DFT results

| formula | system | functional | remark | bond length Br-Al (to the adsorbate) [Å] |
|---|---|---|---|---|
| Br-covered Si(100)-p(2×1) with all dimers doubly occupied (one Br per dimer Si) | surface Br atom (bonded to Al of the adsorbate; 2.7 Å above the adsorbate-free surface's top heavy atom) beside reacted AlMe3 (split into C2H6AlBr (with Br from the slab, with no bond to the surface) and CH3 (on Si)), surface coverage 0.85 nm⁻² | r2SCAN+rVV10 | other products may be lower | 2.28 |